First-principles data

When orthorhombic TaNbVW9 [Imm2, No. 44] is calculated with r2SCAN meta-GGA, the mean distance from Ta to its 8 nearest neighbours is 2.761 Å.
We ran r2SCAN meta-GGA on monoclinic TaWCo3 [Cc, No. 9] and found that its mean distance from Ta to its 8 nearest neighbours is 2.589 Å and its mean distance from W to its 8 nearest neighbours is 2.575 Å.